{"formula": "BaSrCrNbO6", "sg": "F-43m", "case": "spins alternating (111) planes", "xc": "HSE06 hybrid DFT", "net magnetization [μB per atom]": 0.0}
{"formula": "HfVCoSi2", "sg": "I-4m2", "case": "lattice parameters set to HfZrCoSi2 values", "xc": "DFT-LDA", "net magnetization [μB per atom]": 0.5}
{"formula": "MnAs2O6", "sg": "P-31m", "case": "magnetic ordering: 120° spiral", "xc": "WC", "net magnetization [μB per atom]": 0.0}
{"formula": "CoAu4Ni2Cu", "sg": "P4mm", "xc": "optPBE-vdW", "net magnetization [μB per atom]": 0.3}
{"formula": "CaMnO2", "sg": "P4/mmm", "case": "magnetic ordering: 90° spiral", "xc": "HSE06 hybrid DFT", "net magnetization [μB per atom]": 0.0}
{"formula": "CrAl", "sg": "Fd-3m", "xc": "r²SCAN+SOC", "net magnetization [μB per atom]": 0.0}
{"formula": "WV2S2Se4", "sg": "P3m1", "xc": "rev-vdW-DF2", "net magnetization [μB per atom]": 0.2}
{"formula": "CoAuAgIn", "sg": "I-4m2", "case": "external pressure of 1.5 GPa", "xc": "r²SCAN+rVV10", "remark": "doubtful", "net magnetization [μB per atom]": 0.0}
{"formula": "MgAu2CoC", "sg": "P4/mmm", "case": "lattice parameters set to MgRh2CoC values", "xc": "DFT-LDA", "net magnetization [μB per atom]": 0.0}
{"formula": "MnFeAu4Ga2", "sg": "P4/mmm", "xc": "r2SCAN meta-GGA", "net magnetization [μB per atom]": 1.0}
{"formula": "Rb2CoF4", "sg": "I4/mmm", "case": "spins alternating (001) planes", "xc": "r2SCAN meta-GGA", "net magnetization [μB per atom]": 0.0}
{"formula": "MnPt3Ni4", "sg": "P4/mmm", "case": "+1% (001) biaxial strain, out-of-plane dimension fixed", "xc": "GGA-PBEsol", "remark": "not the ground state", "net magnetization [μB per atom]": 0.9}
{"formula": "Pt2VNiGe2", "sg": "P-4m2", "xc": "GGA-PBEsol", "net magnetization [μB per atom]": 0.3}
{"formula": "CrCo2Ge", "sg": "P4/mmm", "case": "external pressure of 6 GPa", "xc": "WC", "remark": "doubtful: the smearing may have much effect on the result", "net magnetization [μB per atom]": 1.0}
{"formula": "MnGe2O5", "sg": "P-1", "xc": "TPSSh", "remark": "not the ground state", "net magnetization [μB per atom]": 0.6}
{"formula": "CoF3", "sg": "Pm-3m", "xc": "LDA+U", "net magnetization [μB per atom]": 1.0}